| compound | space group | system | method | remark | result |
|---|---|---|---|---|---|
| hexagonal tantalum silicide TaSi2 | P6_222, No. 180 | substitutional Rh impurity at the Si site (Rh_Si), rich limits from the elemental reference phases or the onset of spontaneous vacancy formation, neglecting secondary compound phases | PBEsol on r2SCAN geometries | not checked against measurements | dissolution energy of Rh from bulk Rh (Ta-rich) -0.06 eV; dissolution energy of Rh from bulk Rh (Si-rich) 0.82 eV |
| hydroxylated α-Al2O3(0001), with 15.3 bridging OH per nm² | - | reaction O-H* + Al2Cl6 → O-Al2Cl5* + HCl (first ligand exchange), 1.37 nm² cell | r2SCAN+rVV10 | not checked against measurements; a bond of the adsorbed molecule has already changed | pre-reaction adsorption energy (negative = energetically favorable) -3.31 eV |
| diamond(111), with one H on each top C atom | - | band of the C-H stretch of CH bonded to three C (the lower in wavenumber of 2 such; one mode per cell) at the reacting site after the step C-H* + Hf(NMe2)4 → C-Hf(NMe2)3* + HNMe2, 0.9 nm² cell | rev-vdW-DF2 | the product may have lower forms | average bond length for the stretching mode 1.121 Å |
| Ru(acac)3 adsorbed on Ru(0001) precovered with 3.1 C2H5 per nm² | - | 1.59 nm² cell, acac: acetylacetonate | r2SCAN+rVV10//rev-vdW-DF2 | the same calculation in rev-vdW-DF2 missed its lab check on clean surfaces | energy of adsorption (negative = exothermic) -3.24 eV; E_ads − E_ads(clean surface), positive if weaker 0.56 eV |
| Li/Ga co-substituted wurtzite ZnO with cation-site fractions of 16.7% Li and 16.7% Ga | - | 0 GPa, Zn32Li8Ga8O48 quasirandom supercell, single configuration | DFT-PBEsol | not checked against measurements | unit-cell parameter a 3.210 Å; lattice parameter c 5.148 Å |
| ferroelectric Pca2_1 HfO2(001) film sandwiched between O-terminated IrO2(100) electrodes under short-circuit conditions | - | 8 cation planes thick, rutile IrO2 strained to fit the film, abrupt single-domain model, polarization counted from cubic fluorite, polarized from bottom to top, with one O moved from the film's outermost layer into the electrode at the bottom interface, one per 79 Å², neutral cell, planes counted from the interface that the polarization points away from | r2SCAN+rVV10 | not checked against measurements; the electrode is strained by up to 5.1%; the film became distorted at an interface | average cation Bader charge in cation layer 7 2.65 e; average cation Bader charge in cation layer 8 2.62 e |
| the reaction Ni(PF3)4* → Ni(PF3)3* + PF3* on Ni/Si-terminated NiSi(111) precovered with 1.9 PF3 per nm² | - | 1.54 nm² cell | optB88-vdW//rev-vdW-DF2 | the same calculation in rev-vdW-DF2 missed its lab check on clean surfaces' barriers; the clean surface was searched harder than the layer | transition-state destabilization relative to the clean surface, both energies referenced to the gas (positive = less stable) -0.12 eV |
| F-terminated m-HfO2(-111) (18.3 F nm⁻²) | - | intact adsorbed Hf(NEtMe)4, surface coverage 0.76 nm⁻² | r2SCAN on r2SCAN+rVV10 geometries | the surface is metastable, as it has a lower form; a bond of the surface opens | vacuum level with the adsorbate relative to that of the adsorbate-free surface -1.64 eV |
| amorphous La2Si2O7 network | - | one H2O molecule, at the transition state in the bottleneck of one simulation cell, centered 1.57 Å from the nearest atom of the unperturbed glass, shortest contact H···O 1.39 Å | r2SCAN+rVV10 | a learned potential made the glass; bonds of the glass change; for the intact gas, which may also react with the glass; what the saddle joins is unconfirmed; the barrier is only a lower bound for its path; a lower path may be missing | 7th highest harmonic frequency of the guest (host atoms fixed) 400 1/cm; 8th highest harmonic frequency of the guest (host atoms fixed) 360 1/cm |
| Au impurity at the Sigma 11 (113) symmetric tilt boundary about [1-10] in fcc Cu | - | 1 solute atom per 0.85 nm² | DFT-r2SCAN | not checked against measurements | FS segregation energy with the solute in its most stable site on either fracture surface, substitutional site in bulk Cu as zero (negative = bound) -0.65 eV |
| tetragonal ZrSiO4 | I4_1/amd, No. 141 | Au at an interstitial site (Au_i), μ_i = μ_i(pure element) for every species | rev-vdW-DF2 with HSE06 band edges | a lower state may be missing; not checked against measurements | defect formation energy E^f for a mid-gap Fermi level 6.29 eV; defect charge state q (E_F at midgap) 1 e |
| α-cristobalite SiO2(101) with 4.9 single silanols per nm² | - | reaction Al-O-H* + SiCl4 → Al-O-SiCl3* + HCl (next cycle's ligand exchange; following O-H* + AlMe3 → O-AlMe2* + CH4 and then O-AlMe2* + H2O → O-AlMe(OH)* + CH4 and then O-AlMe(OH)* + H2O → O-Al(OH)2* + CH4; the grafted Al is bonded to one O and one OH of the surface), 1.63 nm² cell | r2SCAN+rVV10 | the starting surface has a lower form | position of the slab's highest filled level on the vacuum scale prior to the reaction step -7.54 eV; vacuum-aligned lowest empty level of the slab before the surface reaction -1.38 eV; vacuum-referenced highest occupied level of the reacted slab once any volatile product has desorbed -8.03 eV; E_LUMO − E_vac of the slab after reaction, with any gaseous byproduct removed -1.54 eV |
| a Ga vacancy near the interface of pseudomorphic Al0.5Ga0.5N on GaN(0001) | - | 1.0 Å into the Al0.5Ga0.5N from interface 2, the N face, (000-1), of GaN against Al0.5Ga0.5N, at a site bonded to 4 N | HISS | one site in one model; a metastable level in HSE06; a broken-symmetry spin state; the same calculation in HSE06 missed its lab check | +1/0 trap level above the GaN valence band edge 1.32 eV |
| β-Si3N4 | - | complex formed by antisite Si on the N sublattice and a substitutional Al impurity at the Si site (Si_N–Al_Si), 3-coordinate N site, mean N–Si bond length 1.74 Å, spin-only moments 1 μB (charge -1) and 0 μB (charge -2) | DFT-r2SCAN | one charge is never the lowest (negative U); the pair isn't bound at some charges; from an extrapolated curve; such barriers missed their lab check, and real ones can be far lower | classical hole trapping barrier from configuration-coordinate potential energy curves, defect charge -2 before capture 1.41 eV |
| dissociation of Ti(CH3)Cl3* into Ti(CH3)Cl2* and Cl* on the Al-terminated Al3Ti(110) surface precovered with 17.1 Al atoms/nm² | - | slab cell with a surface area of 1.4 nm² | harmonic transition-state theory on r2SCAN+rVV10//rev-vdW-DF2 | the same calculation in rev-vdW-DF2 missed its lab check on clean surfaces' barriers; DFT didn't follow the whole path; may be too fast, as any rise to the separated fragments isn't counted | log₁₀ of the forward rate constant k_f (s⁻¹) at 200 °C 10.8; log₁₀ of the forward rate constant k_f (s⁻¹) at 300 °C 10.9; log₁₀ of the forward rate constant k_f (s⁻¹) at 400 °C 11.0; log10 of the fraction of gas-phase collisions with the surface that lead to reaction at 300 °C -1.5 |
| cubic intermetallic IrAl | Pm-3m, No. 221 | Br_i diffusion | RPBE + harmonic transition-state theory on rescaled r2SCAN geometries and vibrations | not checked against measurements; the real crystal is probably full of vacancies, unlike this ideal one; the small cell strains the interstitial, raising its energy; the small cell strains the saddle, raising its energy; the path seems to pass a lower site, so the real barrier is higher; most of the impurity would be trapped at vacancies, so a measured diffusivity would be lower | log10 of the diffusion coefficient in m²/s at 100 °C -20.0; log10 of the diffusion coefficient in m²/s at 400 °C -14.4; log10 of the diffusion coefficient in m²/s at 800 °C -11.8; diffusion activation energy Q (from the slope of the Arrhenius plot at 400 °C) 0.93 eV; log10 D_0 (D_0 in m²/s, T = 400 °C) -7.4 |
| aluminum- and gadolinium-doped Pca2_1 Hf0.5Zr0.5O2 with the two dopants on 3.12% and 3.12% of the cation sites respectively and 1.56% of the O sites vacant for charge compensation | - | zero stress, single Hf15Zr15AlGdO63 SQS, single domain, axis 1 ∥ long axis, axis 3 ∥ P (fluorite reference) | DFT-HSE06 | not checked against measurements | elastic stiffness coefficient c11 (Voigt notation) 314 GPa; elastic stiffness coefficient c22 (Voigt notation) 394 GPa; elastic stiffness coefficient c33 (Voigt notation) 393 GPa; elastic stiffness coefficient c23 (Voigt notation) 129 GPa; elastic stiffness coefficient c13 (Voigt notation) 91 GPa; elastic stiffness coefficient c12 (Voigt notation) 124 GPa |
| clean Cu2O(111) | - | surface O atom (bonded to H and 3 Cu; 0.3 Å below the adsorbate-free surface's top heavy atom) beside reacted hexafluoroacetylacetone (enol) (split into C5HF6O2 (on Cu) and H (on O)), surface coverage 0.81 nm⁻² | r2SCAN+rVV10 | another termination may be more stable; the surface is metastable, as it has a lower form; includes a rearrangement of the slab; other products may be lower | O–H bond length 0.97 Å; shortest O–Cu bond length 1.85 Å; longest O-Cu bond distance 1.98 Å |
| Ti on Si's site in a stack of amorphous HfO2 and amorphous SiO2 between TiN(001) electrodes with 1.7 more O per nm² | - | 2.8 Å from the electrode's outer plane at interface 2 (with the amorphous SiO2), at a site bonded to 4 O, 8.6×10¹³ per cm² | LAK | one site in one model | number of electrons donated to the metal gate by the defect, Bader partitioning 0.03; Bader charge on Ti 2.30 e |
| cubic hafnium carbide HfC | Fm-3m, No. 225 | Mo diffusion by exchange with a vacancy, occupying the Hf lattice site, associated with a missing Hf atom | DFT-r2SCAN | - | QTAIM (Bader) net atomic charge of Mo at the saddle point 1.45 e; magnetic moment of Mo at the transition state 0 μ_B; saddle-point relaxation volume 5.6 Å3; shortest Mo–C separation in the transition-state geometry 1.92 Å |
| wurtzite-phase Al0.67Sc0.33N (0001) layer between two grounded Ti-terminated TiN (111) contacts | - | 8 cation planes thick, ordered alloy with zigzag chains of the rarer cation, rock-salt TiN strained to fit the film, single domain, with Mg in place of all the outermost cations at its top interface | RPBE on r2SCAN+rVV10 geometries | not checked against measurements; the electrode is strained by up to 5.6%; an interface reacted; such voltages were far off in lab checks, mostly with the wrong sign | built-in voltage V_bi (top minus bottom electron barrier, D = 0) 0.24 V |
| amorphous Y2Si2O7 network | - | reaction Y-O + NH3 → Y-NH2 + H-O of one molecule with one Y-O bond, mean value for 3 representative bonds | r2SCAN on r2SCAN+rVV10 geometries | barely checked against measurements; a learned potential made the glass; probably about 0.2 eV too low, to judge by coupled cluster on molecules; the search is unsure in glasses with a metal; at some sites the attacked bond doesn't fully break | relative TS energy ΔE_TS (w.r.t. the gas-phase reactant and guest-free glass) 2.72 eV |
| beta-Ga2O3 | C2/m | Al on Ga's site next to Mg on Ga's site, in its lowest form at each charge | DFT-HSE06 | the supercell may bias an open shell's anisotropy; not checked against measurements | sensitivity of the defect formation energy to biaxial tensile strain in the (001) plane, charge state +1, electron chemical potential at the VBM -17 meV/%; dE^f/dε under [100] uniaxial tension, charge state +1, E_F = E_V 4 meV/% |
| amorphous form of In2O3 | - | In atom (bonded to 5 O; 2.73 Å from the defect) at interstitial H (charge -1; as a hydroxyl; nearest metals In at 2.5 Å, In at 2.6 Å, In at 2.6 Å, In at 2.7 Å and In at 3.0 Å) | HSE06 on r2SCAN geometries | such values missed their lab check, which had only other elements; a learned potential made the glass; it may ionize in a larger cell; metals trap two of the electrons, and in HSE06 such forms are almost never as stable as charge +1; includes a lasting rearrangement of the glass | C_Q(¹¹⁵In) -221 MHz |
| CH2-bridged OSG (SiCOH) with CH2 at 25% of the bridging sites (modeled as Si32C16O48H32) | - | reaction Si-C + HBr → Si-Br + H-C of one molecule with one Si-C bond, scission of a representative 1.85 Å bond, with 2 O and 2 C around the attacked silicon and 2 H and 2 Si around the leaving carbon, whose other bonds lie 110°, 110° and 111° from it | rev-vdW-DF2 on r2SCAN+rVV10 geometries | the same calculation in r2SCAN+rVV10 missed its lab check on reaction energies; the glass is a bond-switching model | ΔE_r with respect to the isolated gas molecule and the empty glass host (exothermic if < 0) 0.30 eV |
| surface dissociation step Si2Cl6* + * → SiCl2SiCl3* + Cl* on Co/Si-terminated CoSi2(110) | - | - | harmonic transition-state theory on rev-vdW-DF2 | this method missed its lab check on barriers; DFT didn't follow the whole path | log₁₀ of the forward rate constant k_f (s⁻¹) at 200 °C 8.4; log₁₀ of the forward rate constant k_f (s⁻¹) at 300 °C 9.0; log₁₀ of the forward rate constant k_f (s⁻¹) at 400 °C 9.5; log10 k_b (s⁻¹ per site, unit coverages) at 300 °C -1.4; log10 of the fraction of gas-phase collisions with the surface that lead to reaction at 300 °C -3.4 |
| bond scission CH3CH2OH* → CH3CHOH* + H* on Mo(110) bearing 1.1 coadsorbed toluene per nm² | - | slab cell with a surface area of 1.75 nm² | harmonic transition-state theory on r2SCAN+rVV10//rev-vdW-DF2 | the same calculation in rev-vdW-DF2 missed its lab check on clean surfaces' barriers; any barrier to entering the layer is left out | log10 of the reactive sticking coefficient at 300 °C, neglecting site blocking by the layer -1.1 |
| heavily germanium-doped ZnO (P63mc, 2.78% of the zinc replaced, 1.2×10²¹ dopant atoms/cm³) | - | non-SOC calculation, ordered array of charge-neutral dopants, undoped r2SCAN cell parameters, dopant point group 3m | HSE06 on r2SCAN geometries | this method missed its lab check; another form is close in energy, and other methods may prefer it; the Fermi level is uncertain | Fermi level position above the VBM 3.903 eV; blue shift of the absorption edge 1.613 eV |
| amorphous Ga-Zn oxide (Ga:Zn = 1:5) | - | O atom (neighbours Zn at 1.84 Å (which has 4 O), Zn at 1.92 Å (4 O), Zn at 1.92 Å (4 O)), defect-free, quenched sample 4, 1 eV broadening, energy scale calibrated to ZnO's measured peak | r2SCAN with half a core hole | not checked against measurements; a learned potential made the glass | O K-edge XAS peak cross-section (1st of 5 peaks) 0.85 Mb; X-ray absorption cross-section σ at the 2nd of 5 O K-edge peaks 0.99 Mb; oxygen K-edge X-ray absorption cross section at peak 3 of 5 1.01 Mb; O K-edge XAS peak cross-section (peak 4 of 5) 0.63 Mb; O K-edge XAS peak cross-section (peak 5 of 5) 0.50 Mb |
| rhombohedral LaAlO3 | R-3c | Mg on Al's site | DD-RSH-CAM | a lower state may be missing; a further charge may be stable; this method missed its lab check | most positive thermodynamically stable charge state 1 e; q_min (lowest stable charge state) -1 e |
| GaAl3P4 | P-43m | Sn on P's site, an ordered alloy | DFT-HSE06 | not checked against measurements | zero-phonon line for electron capture in charge state 0 1.24 eV; d_FC (electron capture, initial charge state 0) 0.31 eV; avg. phonon energy (e⁻ capture at q = 0) 39 meV; HR factor S, lower limit (e⁻ capture, charge state 0) 7.8; classical barrier for electron capture by multiphonon emission at a center of charge 0 0.71 eV; free-to-bound emission peak (radiative electron capture, initial q = 0) 0.94 eV |
| amorphous HfAl2O5 | - | reaction Hf-O + NH3 → Hf-NH2 + H-O of one molecule with one Hf-O bond, at one 3.89 Å bond picked for a low transition state, with the attacked Hf bonded to 6 O, and the leaving O to 1 Al and 2 Hf at angles of 64°, 67° and 134° to the bond, with the molecule beside it, before it reacts | r2SCAN+rVV10 | a learned potential made the glass; other bonds change too | attacked-Hf Bader charge 2.60 e; net atomic charge of the leaving O from Bader analysis -1.46 e; atoms-in-molecules (AIM) net charge of the molecule's nitrogen -1.36 e; atoms-in-molecules (AIM) net charge of the transferred hydrogen 0.45 e |